Simulation summary

bare monoclinic ZrO2(-111), surface Zr atom (bonded to 6 O, and to N of the adsorbate; 1.1 Å below the adsorbate-free surface's top heavy atom) beside intact adsorbed HNMe2, coverage 0.75 per nm²; PBEsol ΔSCF on r2SCAN+rVV10 geometries (remark: its lab check passed, but had no case like this; less sure for a transition metal in a compound); binding energy offset of the zirconium 3d5/2 photoemission peak from the substrate's own peak: 0.08 eV